DFT results

Q: What does DFT (PBE) give for the (100) facet of scandium indium nitride (Sc2InN3) (C2/m) (9.6-Å-thick slab)?
A: The E_vac − E_F is 4.1 eV.

Task: estimate the SCAN result for a nanosheet of SnSb2Te4 (R-3m) (2-layer stack).
Answer: E_vac − E_VBM 4.7 eV

Task: estimate the DFT (PBE) result for the (100) facet of nickel thallium sulfide (Ni2TlS2) (I4/mmm) (7.4-Å-thick slab).
Answer: mean density of states in a window of roughly ±0.2 eV centred on E_F 0.973 states/eV per atom

Q: What does DFT (LDA) give for Pb_In (next to 4 P) in ordered InP0.5As0.5 (P-4m2) (25% Pb doping)?
A: The computed highest occupied to lowest unoccupied eigenvalue gap is 0.000 eV.

Q: What does DFT (PBE) give for vanadium tantalum carbide (VTaC2) (P4/mmm)?
A: The B_0 is 308 GPa.

Task: estimate the DFT (PBEsol) result for rock-salt scandium nitride(001) surface (Fm-3m) (11.2-Å-thick slab).
Answer: E_vac − E_F 3.6 eV

Task: estimate the DFT (PBE) result for Bi substituting for Pb in alpha-PbF2 (Pnma) (1 in 8) (remark: doubtful).
Answer: total magnetic moment per cell 0.092 μ_B and maximum local spin moment 0.007 μ_B

Q: What does MACE-MPA-0 (machine-learned potential) give for ordered AlAs0.5P0.5(010) surface (Pmc2_1) (13.6-Å-thick slab)?
A: The surface energy σ is 0.6 J/m^2.

Task: estimate the MACE-MPA-0 (machine-learned potential) result for Hf3SiO8 (Immm).
Answer: heat of formation -3.4 eV per atom

Q: What does DFT (PBE) give for TaN (tantalum nitride) (P6_3/mmc)?
A: The mean density of states in a window of roughly ±0.4 eV centred on E_F is 0.244 states/eV per atom.

Q: What does RPBE give for MnPSe3 (manganese phosphorus triselenide) (R-3) (remark: not the ground state)?
A: The magnetization M is 0.9 μ_B/atom.

Task: estimate the HSE06@PBE result for ordered Cd0.5Zn0.5Se(11-20) surface (R3m) (6.1-Å-thick slab).
Answer: E_vac − E_VBM 6.2 eV